r2SCAN+rVV10 predicts that a surface As atom (bonded to Ga and 2 In; level with the surface's top heavy atom; one of 3 alike) of pristine In$_{0.5}$Ga$_{0.5}$As (110) facet (remark: the alloy is an ordered stand-in) has a bond length d(As-Ga) of 2.42 Å, a minimum bond distance r$_{min}$(As–In) of 2.60 Å and a maximum As–In bond length of 2.65 Å.